Calculated properties

r²SCAN+rVV10 predicts that an MFM capacitor at V = 0 (film: Pca21 Hf0.5Zr0.5O2 (001), both electrodes: TiN (111) with Ti termination) (8 cation planes thick, ordered alloy, rock-salt TiN strained to fit the film, abrupt single-domain model, polarization counted from cubic fluorite, polarized from bottom to top, with one O vacancy between cation planes 1 and 2 from the bottom, on a site that is fourfold in the bulk, one per 79 Å², neutral cell, planes counted from the interface that the polarization points away from) (remark: not checked against measurements; the film became distorted at an interface) has a N(E_F) in cation plane 1 of 0.23 per eV per cation, a N(E_F) in cation plane 2 of 0.022 per eV per cation, a N(E_F) in cation plane 3 of 0.0027 per eV per cation, a N(E_F) in cation plane 4 of 0.00041 per eV per cation, a N(E_F) in cation plane 5 of 0.0013 per eV per cation and a N(E_F) in cation plane 6 of 0.016 per eV per cation. r²SCAN+rVV10 gives a shorted capacitor of wurtzite AlN (0001) between Au(111) electrodes (8 cation planes thick, fcc Au strained to fit the film, abrupt single-domain model, planes counted from the interface that the polarization points away from) (remark: not checked against measurements; the electrode is strained by up to 6.6%) a N(E_F) in cation plane 1 of 0.0020 per eV per cation, a N(E_F) in cation plane 2 of 0.00076 per eV per cation, a N(E_F) in cation plane 3 of 5.7e-05 per eV per cation, a N(E_F) in cation plane 4 of 9e-06 per eV per cation, a N(E_F) in cation plane 5 of 7.1e-05 per eV per cation and a N(E_F) in cation plane 6 of 0.00025 per eV per cation. r²SCAN+rVV10 predicts that a shorted metal-insulator-metal capacitor with CoAl(110) electrodes and a wurtzite AlN(0001) dielectric (film thickness 8 cation planes, CsCl-type CoAl electrodes strained to the film, sharp interfaces, single domain, plane index increasing in the direction of P) (remark: not checked against measurements) has a N(E_F) in cation plane 1 of 0.0084 per eV per cation, a N(E_F) in cation plane 2 of 0.0011 per eV per cation, a N(E_F) in cation plane 3 of 0.00011 per eV per cation, a N(E_F) in cation plane 4 of 1.5e-05 per eV per cation, a N(E_F) in cation plane 5 of 3.6e-05 per eV per cation and a N(E_F) in cation plane 6 of 0.00041 per eV per cation. r²SCAN+rVV10 gives a wurtzite GaN(0001) thin-film capacitor with its top and bottom Rh(111) electrodes shorted together (monodomain ferroelectric 8 cation layers thick, fcc Rh strained to be commensurate with it, sharp interfaces, layers indexed from the interface where P points into the film) (remark: not checked against measurements) a N(E_F) in cation plane 1 of 0.045 per eV per cation, a N(E_F) in cation plane 2 of 0.0046 per eV per cation, a N(E_F) in cation plane 3 of 0.00077 per eV per cation, a N(E_F) in cation plane 4 of 0.00027 per eV per cation, a N(E_F) in cation plane 5 of 0.00070 per eV per cation and a N(E_F) in cation plane 6 of 0.0035 per eV per cation. r²SCAN+rVV10 predicts that an MFM capacitor at V = 0 (film: Pca21 ZrO2 (001), both electrodes: Mo (110)) (6 cation planes thick, bcc Mo strained to fit the film, abrupt single-domain model, polarization counted from cubic fluorite, planes counted from the interface that the polarization points away from) (remark: not checked against measurements) has a N(E_F) in cation plane 1 of 0.090 per eV per cation, a N(E_F) in cation plane 2 of 0.0055 per eV per cation, a N(E_F) in cation plane 3 of 0.00034 per eV per cation, a N(E_F) in cation plane 4 of 0.00065 per eV per cation, a N(E_F) in cation plane 5 of 0.0077 per eV per cation and a N(E_F) in cation plane 6 of 0.15 per eV per cation. r²SCAN+rVV10 predicts that tetragonal-phase (P4mm) BaTiO3(001) with SrO-terminated SrRuO3(001) top and bottom contacts shorted together (21 cation planes thick, ending in TiO2, cubic perovskite SrRuO3 strained to fit the film, abrupt single-domain model, planes counted from the interface that the polarization points away from) (remark: not checked against measurements) has a N(E_F) in cation plane 1 of 0.041 per eV per cation, a N(E_F) in cation plane 2 of 0.0016 per eV per cation, a N(E_F) in cation plane 3 of 0.0014 per eV per cation, a N(E_F) in cation plane 4 of 3.5e-05 per eV per cation, a N(E_F) in cation plane 5 of 6.2e-05 per eV per cation and a N(E_F) in cation plane 6 of 1.2e-06 per eV per cation. r²SCAN+rVV10 gives a shorted capacitor of tetragonal (P4mm) BaTiO3 (001) between V(001) electrodes (16 cation planes thick, ending in TiO2 below and BaO above, bcc V strained to fit the film, abrupt single-domain model, polarized away from the top interface, reached by spontaneous reversal from the opposite polarity, planes counted from the interface that the polarization points away from) (remark: not checked against measurements; the electrode is strained by up to 5.9%) a N(E_F) in cation plane 1 of 0.031 per eV per cation, a N(E_F) in cation plane 2 of 0.57 per eV per cation, a N(E_F) in cation plane 3 of 0.0062 per eV per cation, a N(E_F) in cation plane 4 of 0.48 per eV per cation, a N(E_F) in cation plane 5 of 0.0049 per eV per cation and a N(E_F) in cation plane 6 of 0.33 per eV per cation. r²SCAN+rVV10 gives (0001)-oriented wurtzite AlN between short-circuited silicon-terminated CoSi2(111) electrodes (8 cation planes thick, fluorite-type CoSi2 strained to fit the film, abrupt single-domain model, planes counted from the interface that the polarization points away from) (remark: not checked against measurements; an electrode reconstructed) a N(E_F) in cation plane 1 of 0.0018 per eV per cation, a N(E_F) in cation plane 2 of 0.00016 per eV per cation, a N(E_F) in cation plane 3 of 1.6e-05 per eV per cation, a N(E_F) in cation plane 4 of 4.3e-06 per eV per cation, a N(E_F) in cation plane 5 of 5.9e-05 per eV per cation and a N(E_F) in cation plane 6 of 0.00046 per eV per cation. r²SCAN+rVV10 gives an MFM capacitor at V = 0 (film: Pca21 Hf0.5Zr0.5O2 (001), both electrodes: Rh (110)) (8 cation planes thick, ordered alloy, fcc Rh strained to fit the film, abrupt single-domain model, polarization counted from cubic fluorite, polarized from bottom to top, with one O moved from the film's outermost layer into the electrode at the top interface, one per 79 Å², neutral cell, planes counted from the interface that the polarization points away from) (remark: not checked against measurements) a N(E_F) in cation plane 1 of 0.047 per eV per cation, a N(E_F) in cation plane 2 of 0.0043 per eV per cation, a N(E_F) in cation plane 3 of 0.00023 per eV per cation, a N(E_F) in cation plane 4 of 1.8e-05 per eV per cation, a N(E_F) in cation plane 5 of 3.6e-05 per eV per cation and a N(E_F) in cation plane 6 of 0.00047 per eV per cation. r²SCAN+rVV10 gives (0001)-oriented wurtzite ZnO between short-circuited silicon-terminated CoSi2(111) electrodes (8 cation planes thick, fluorite-type CoSi2 strained to fit the film, abrupt single-domain model, planes counted from the interface that the polarization points away from) (remark: not checked against measurements; an electrode reconstructed) a N(E_F) in cation plane 1 of 0.013 per eV per cation, a N(E_F) in cation plane 2 of 0.0076 per eV per cation, a N(E_F) in cation plane 3 of 0.0063 per eV per cation, a N(E_F) in cation plane 4 of 0.0054 per eV per cation, a N(E_F) in cation plane 5 of 0.0042 per eV per cation and a N(E_F) in cation plane 6 of 0.0030 per eV per cation. r²SCAN+rVV10 gives a shorted capacitor of tetragonal (P4mm) KNbO3 (001) between Al(001) electrodes (17 cation planes thick, ending in KO, fcc Al strained to fit the film, abrupt single-domain model, planes counted from the interface that the polarization points away from) (remark: not checked against measurements; an electrode reconstructed) a N(E_F) in cation plane 1 of 0.0062 per eV per cation, a N(E_F) in cation plane 2 of 0.048 per eV per cation, a N(E_F) in cation plane 3 of 0.00054 per eV per cation, a N(E_F) in cation plane 4 of 0.026 per eV per cation, a N(E_F) in cation plane 5 of 0.00071 per eV per cation and a N(E_F) in cation plane 6 of 0.081 per eV per cation. r²SCAN+rVV10 predicts that the Ir(001)/P4mm-KNbO3(001)/Ir(001) junction in short circuit (17 cation planes thick, ending in KO, fcc Ir strained to fit the film, abrupt single-domain model, planes counted from the interface that the polarization points away from) (remark: not checked against measurements) has a N(E_F) in cation plane 1 of 0.049 per eV per cation, a N(E_F) in cation plane 2 of 0.042 per eV per cation, a N(E_F) in cation plane 3 of 0.00090 per eV per cation, a N(E_F) in cation plane 4 of 0.0033 per eV per cation, a N(E_F) in cation plane 5 of 5.2e-05 per eV per cation and a N(E_F) in cation plane 6 of 0.00034 per eV per cation. r²SCAN+rVV10 gives an MFM capacitor at V = 0 (film: Pca21 ZrO2 (001), both electrodes: TiN (111) with Ti termination) (t = 8 cation layers, B1 TiN strain-matched to the film, abrupt monodomain model, P = 0 for cubic fluorite, P pointing from the first layer to the last) (remark: not checked against measurements) a N(E_F) in cation plane 1 of 0.24 per eV per cation, a N(E_F) in cation plane 2 of 0.020 per eV per cation, a N(E_F) in cation plane 3 of 0.0026 per eV per cation, a N(E_F) in cation plane 4 of 0.0013 per eV per cation, a N(E_F) in cation plane 5 of 0.0050 per eV per cation and a N(E_F) in cation plane 6 of 0.053 per eV per cation. r²SCAN+rVV10 gives an MFM capacitor at V = 0 (film: Pca21 Hf0.5Zr0.5O2 (001), both electrodes: Mo (110)) (8 cation planes thick, ordered alloy, bcc Mo strained to fit the film, abrupt single-domain model, polarization counted from cubic fluorite, with 1/2 O added and 1/2 H added for each outermost cation at its top interface, polarized away from the top interface, planes counted from the interface that the polarization points away from) (remark: not checked against measurements) a N(E_F) in cation plane 1 of 0.028 per eV per cation, a N(E_F) in cation plane 2 of 0.0017 per eV per cation, a N(E_F) in cation plane 3 of 0.00012 per eV per cation, a N(E_F) in cation plane 4 of 1e-05 per eV per cation, a N(E_F) in cation plane 5 of 4.3e-05 per eV per cation and a N(E_F) in cation plane 6 of 0.00060 per eV per cation. r²SCAN+rVV10 gives an MFM capacitor at V = 0 (film: Pca21 HfO2 (001), both electrodes: Mo (110)) (6 cation planes thick, bcc Mo strained to fit the film, abrupt single-domain model, polarization counted from cubic fluorite, planes counted from the interface that the polarization points away from) (remark: not checked against measurements) a N(E_F) in cation plane 1 of 0.096 per eV per cation, a N(E_F) in cation plane 2 of 0.0054 per eV per cation, a N(E_F) in cation plane 3 of 0.00033 per eV per cation, a N(E_F) in cation plane 4 of 0.00069 per eV per cation, a N(E_F) in cation plane 5 of 0.0079 per eV per cation and a N(E_F) in cation plane 6 of 0.19 per eV per cation. r²SCAN+rVV10 predicts that the short-circuited CoSi2/o-Hf0.5Zr0.5O2/CoSi2 heterostructure (polar Pca2_1 phase, Si-terminated electrodes, all layers (001)-oriented) (6 cation planes thick, ordered alloy, fluorite-type CoSi2 strained to fit the film, abrupt single-domain model, polarization counted from cubic fluorite, planes counted from the interface that the polarization points away from) (remark: not checked against measurements; the electrode is strained by up to 5.1%) has a N(E_F) in cation plane 1 of 0.051 per eV per cation, a N(E_F) in cation plane 2 of 0.0058 per eV per cation, a N(E_F) in cation plane 3 of 0.00024 per eV per cation, a N(E_F) in cation plane 4 of 0.00039 per eV per cation, a N(E_F) in cation plane 5 of 0.0048 per eV per cation and a N(E_F) in cation plane 6 of 0.14 per eV per cation. r²SCAN+rVV10 gives a shorted metal-insulator-metal capacitor with MoSi2(110) electrodes and a wurtzite AlN(0001) dielectric (8 cation planes thick, tetragonal MoSi2 strained to fit the film, abrupt single-domain model, planes counted from the interface that the polarization points away from) (remark: not checked against measurements; an electrode reconstructed) a N(E_F) in cation plane 1 of 0.0039 per eV per cation, a N(E_F) in cation plane 2 of 0.00032 per eV per cation, a N(E_F) in cation plane 3 of 4.2e-05 per eV per cation, a N(E_F) in cation plane 4 of 1e-05 per eV per cation, a N(E_F) in cation plane 5 of 4.3e-05 per eV per cation and a N(E_F) in cation plane 6 of 0.00060 per eV per cation. r²SCAN+rVV10 predicts that an MFM capacitor at V = 0 (film: Pca21 Hf0.5Zr0.5O2 (111), both electrodes: Ru (0001)) (6 cation planes thick, ordered alloy, hcp Ru strained to fit the film, abrupt single-domain model, polarization counted from cubic fluorite, with Nb in place of all the outermost cations and 1/2 O added for each outermost cation at its top interface, polarized away from the top interface, planes counted from the interface that the polarization points away from) (remark: not checked against measurements) has a N(E_F) in cation plane 1 of 0.17 per eV per cation, a N(E_F) in cation plane 2 of 0.0061 per eV per cation, a N(E_F) in cation plane 3 of 0.00030 per eV per cation, a N(E_F) in cation plane 4 of 0.00035 per eV per cation, a N(E_F) in cation plane 5 of 0.0064 per eV per cation and a N(E_F) in cation plane 6 of 0.13 per eV per cation. r²SCAN+rVV10 gives (0001)-oriented wurtzite Al0.67Sc0.33N between short-circuited carbon-terminated TaC(111) electrodes (abrupt-interface single-domain slab with 8 cation planes, minority cations forming ordered zigzag chains, film lattice imposed in plane on NaCl-structure TaC, polarization directed toward higher plane numbers) (remark: not checked against measurements) a N(E_F) in cation plane 1 of 0.037 per eV per cation, a N(E_F) in cation plane 2 of 0.0016 per eV per cation, a N(E_F) in cation plane 3 of 0.00023 per eV per cation, a N(E_F) in cation plane 4 of 2.6e-05 per eV per cation, a N(E_F) in cation plane 5 of 3e-05 per eV per cation and a N(E_F) in cation plane 6 of 0.00011 per eV per cation. r²SCAN+rVV10 gives a shorted capacitor of wurtzite Al0.67Sc0.33N (0001) between Si-ended NiSi2(111) electrodes (8 cation planes thick, ordered alloy with zigzag chains of the rarer cation, fluorite-type NiSi2 strained to fit the film, abrupt single-domain model, polarized from bottom to top, with one N vacancy in the outermost layer at the bottom interface, one per 83 Å², neutral cell, planes counted from the interface that the polarization points away from) (remark: not checked against measurements) a N(E_F) in cation plane 1 of 0.017 per eV per cation, a N(E_F) in cation plane 2 of 0.0016 per eV per cation, a N(E_F) in cation plane 3 of 0.00018 per eV per cation, a N(E_F) in cation plane 4 of 3.5e-05 per eV per cation, a N(E_F) in cation plane 5 of 8.2e-05 per eV per cation and a N(E_F) in cation plane 6 of 0.00036 per eV per cation. r²SCAN+rVV10 gives a wurtzite Al0.67Sc0.33N(0001) thin-film capacitor with its top and bottom Ir(111) electrodes shorted together (t = 8 cation layers, ordered zigzag chains of minority cations, fcc Ir strained to film, monodomain, abrupt interfaces, layers numbered along +P) (remark: not checked against measurements) a N(E_F) in cation plane 1 of 0.031 per eV per cation, a N(E_F) in cation plane 2 of 0.0033 per eV per cation, a N(E_F) in cation plane 3 of 0.00037 per eV per cation, a N(E_F) in cation plane 4 of 7.9e-05 per eV per cation, a N(E_F) in cation plane 5 of 0.00022 per eV per cation and a N(E_F) in cation plane 6 of 0.00090 per eV per cation. r²SCAN+rVV10 gives a polar o-phase (Pca21) ZrO2 (111) layer between two grounded Rh (111) contacts (6 cation planes thick, fcc Rh strained to fit the film, abrupt single-domain model, polarization counted from cubic fluorite, planes counted from the interface that the polarization points away from) (remark: not checked against measurements) a N(E_F) in cation plane 1 of 0.052 per eV per cation, a N(E_F) in cation plane 2 of 0.0029 per eV per cation, a N(E_F) in cation plane 3 of 0.00015 per eV per cation, a N(E_F) in cation plane 4 of 0.00021 per eV per cation, a N(E_F) in cation plane 5 of 0.0037 per eV per cation and a N(E_F) in cation plane 6 of 0.069 per eV per cation. r²SCAN+rVV10 predicts that a shorted capacitor of polar (Pca21) HfO2 (001) between Si-ended MoSi2(001) electrodes (8 cation planes thick, tetragonal MoSi2 strained to fit the film, abrupt single-domain model, polarization counted from cubic fluorite, planes counted from the interface that the polarization points away from) (remark: not checked against measurements) has a N(E_F) in cation plane 1 of 0.073 per eV per cation, a N(E_F) in cation plane 2 of 0.0025 per eV per cation, a N(E_F) in cation plane 3 of 0.00018 per eV per cation, a N(E_F) in cation plane 4 of 1.6e-05 per eV per cation, a N(E_F) in cation plane 5 of 3.3e-05 per eV per cation and a N(E_F) in cation plane 6 of 0.00037 per eV per cation. r²SCAN+rVV10 predicts that a wurtzite AlN(0001) thin-film capacitor with its top and bottom Al(111) electrodes shorted together (monodomain ferroelectric 8 cation layers thick, fcc Al strained to be commensurate with it, sharp interfaces, layers indexed from the interface where P points into the film) (remark: not checked against measurements; an electrode reconstructed) has a N(E_F) in cation plane 1 of 0.0036 per eV per cation, a N(E_F) in cation plane 2 of 0.00034 per eV per cation, a N(E_F) in cation plane 3 of 3.4e-05 per eV per cation, a N(E_F) in cation plane 4 of 5.9e-06 per eV per cation, a N(E_F) in cation plane 5 of 3.9e-05 per eV per cation and a N(E_F) in cation plane 6 of 0.00034 per eV per cation. r²SCAN+rVV10 gives the Ag(001)/P4mm-KNbO3(001)/Ag(001) junction in short circuit (16 cation planes thick, ending in NbO2 below and KO above, fcc Ag strained to fit the film, abrupt single-domain model, polarized toward the top interface, reached by spontaneous reversal from the opposite polarity, planes counted from the interface that the polarization points away from) (remark: not checked against measurements) a N(E_F) in cation plane 1 of 0.54 per eV per cation, a N(E_F) in cation plane 2 of 0.0061 per eV per cation, a N(E_F) in cation plane 3 of 0.34 per eV per cation, a N(E_F) in cation plane 4 of 0.0030 per eV per cation, a N(E_F) in cation plane 5 of 0.10 per eV per cation and a N(E_F) in cation plane 6 of 0.00074 per eV per cation. r²SCAN+rVV10 predicts that a shorted metal-insulator-metal capacitor with RuAl(110) electrodes and a wurtzite GaN(0001) dielectric (film thickness 8 cation planes, CsCl-type RuAl electrodes strained to the film, sharp interfaces, single domain, plane index increasing in the direction of P) (remark: not checked against measurements; the electrode is strained by up to 7.6%) has a N(E_F) in cation plane 1 of 0.033 per eV per cation, a N(E_F) in cation plane 2 of 0.0023 per eV per cation, a N(E_F) in cation plane 3 of 0.00031 per eV per cation, a N(E_F) in cation plane 4 of 0.00011 per eV per cation, a N(E_F) in cation plane 5 of 0.00037 per eV per cation and a N(E_F) in cation plane 6 of 0.0022 per eV per cation. r²SCAN+rVV10 predicts that a Pca21 Hf0.5Zr0.5O2(001) capacitor with SrO-terminated SrVO3(001) electrodes under short-circuit boundary conditions (8 cation planes thick, ordered alloy, cubic perovskite SrVO3 strained to fit the film, abrupt single-domain model, polarization counted from cubic fluorite, planes counted from the interface that the polarization points away from) (remark: not checked against measurements; the electrode is strained by up to 6.8%) has a N(E_F) in cation plane 1 of 0.0019 per eV per cation, a N(E_F) in cation plane 2 of 6.5e-05 per eV per cation, a N(E_F) in cation plane 3 of 3.6e-06 per eV per cation, a N(E_F) in cation plane 4 of 5.3e-07 per eV per cation, a N(E_F) in cation plane 5 of 3.2e-06 per eV per cation and a N(E_F) in cation plane 6 of 4.3e-05 per eV per cation. r²SCAN+rVV10 gives an MFM capacitor at V = 0 (film: Pca21 Hf0.5Zr0.5O2 (001), both electrodes: Pt (111)) (8 cation planes thick, ordered alloy, fcc Pt strained to fit the film, abrupt single-domain model, polarization counted from cubic fluorite, polarized from bottom to top, with one O moved from the film's outermost layer into the electrode at the bottom interface, one per 53 Å², neutral cell, planes counted from the interface that the polarization points away from) (remark: not checked against measurements; the electrode is strained by up to 5.7%; an electrode reconstructed) a N(E_F) in cation plane 1 of 0.030 per eV per cation, a N(E_F) in cation plane 2 of 0.0015 per eV per cation, a N(E_F) in cation plane 3 of 0.00012 per eV per cation, a N(E_F) in cation plane 4 of 1.1e-05 per eV per cation, a N(E_F) in cation plane 5 of 2.9e-05 per eV per cation and a N(E_F) in cation plane 6 of 0.00040 per eV per cation. r²SCAN+rVV10 gives an MFM capacitor at V = 0 (film: Pca21 Hf0.5Zr0.5O2 (001), both electrodes: TaN (111) with Ta termination) (8 cation planes thick, ordered alloy, rock-salt TaN strained to fit the film, abrupt single-domain model, polarization counted from cubic fluorite, planes counted from the interface that the polarization points away from) (remark: not checked against measurements; an electrode reconstructed) a N(E_F) in cation plane 1 of 0.24 per eV per cation, a N(E_F) in cation plane 2 of 0.012 per eV per cation, a N(E_F) in cation plane 3 of 0.0011 per eV per cation, a N(E_F) in cation plane 4 of 0.00011 per eV per cation, a N(E_F) in cation plane 5 of 5.8e-05 per eV per cation and a N(E_F) in cation plane 6 of 0.00072 per eV per cation. r²SCAN+rVV10 predicts that the Pt(001)/P4mm-PbTiO3(001)/Pt(001) junction in short circuit (9 cation planes thick, ending in TiO2, fcc Pt strained to fit the film, abrupt single-domain model, planes counted from the interface that the polarization points away from) (remark: not checked against measurements) has a N(E_F) in cation plane 1 of 0.069 per eV per cation, a N(E_F) in cation plane 2 of 0.0062 per eV per cation, a N(E_F) in cation plane 3 of 0.0040 per eV per cation, a N(E_F) in cation plane 4 of 0.00019 per eV per cation, a N(E_F) in cation plane 5 of 0.0012 per eV per cation and a N(E_F) in cation plane 6 of 0.00071 per eV per cation. r²SCAN+rVV10 predicts that the Cr(001)/P4mm-PbTiO3(001)/Cr(001) junction in short circuit (17 cation planes thick, ending in PbO, bcc Cr strained to fit the film, abrupt single-domain model, planes counted from the interface that the polarization points away from) (remark: not checked against measurements) has a N(E_F) in cation plane 1 of 0.10 per eV per cation, a N(E_F) in cation plane 2 of 0.43 per eV per cation, a N(E_F) in cation plane 3 of 0.012 per eV per cation, a N(E_F) in cation plane 4 of 0.32 per eV per cation, a N(E_F) in cation plane 5 of 0.0031 per eV per cation and a N(E_F) in cation plane 6 of 0.19 per eV per cation. r²SCAN+rVV10 predicts that (0001)-oriented wurtzite Al0.67Sc0.33N between short-circuited titanium-terminated TiC(111) electrodes (abrupt-interface single-domain slab with 8 cation planes, minority cations forming ordered zigzag chains, film lattice imposed in plane on NaCl-structure TiC, polarization directed toward higher plane numbers) (remark: not checked against measurements; the electrode is strained by up to 7.1%) has a N(E_F) in cation plane 1 of 0.086 per eV per cation, a N(E_F) in cation plane 2 of 0.0087 per eV per cation, a N(E_F) in cation plane 3 of 0.0021 per eV per cation, a N(E_F) in cation plane 4 of 0.00051 per eV per cation, a N(E_F) in cation plane 5 of 0.0013 per eV per cation and a N(E_F) in cation plane 6 of 0.0080 per eV per cation.